Formula; Symmetry; Method; Net magnetic moment [μB per atom]
Ba2SrSn2; P4/mbm; r²SCAN; 0.12